DFT results

| compound | symmetry | functional | formation enthalpy [eV atom⁻¹] | experiment |
|---|---|---|---|---|
| Sr₃Cu₂O₇ | I4/mmm | DFT-r2SCAN | -1.81 | - |
| wurtzite LiF | P6₃mc | DFT-r2SCAN | -3.14 | LiF (Fm-3m): formation enthalpy -617 kJ/mol (298 K) |
| AuTaF₈ | P-1 | r2SCAN+rVV10 | -2.52 | - |
| Sr₂InMoO₆ | P2₁/c | r2SCAN+U | -2.58 | - |
| MnFe₃As₄ | Pm | DFT-r2SCAN | -0.15 | - |
| ZrTi3H4 | Fm-3m | DFT-r2SCAN | -0.37 | - |
| Li₅Mg₃MoO₈F | P1 | DFT-r2SCAN | -2.55 | - |
| Ag₃AuS₂ | R-3m | r2SCAN+rVV10 | -0.02 | - |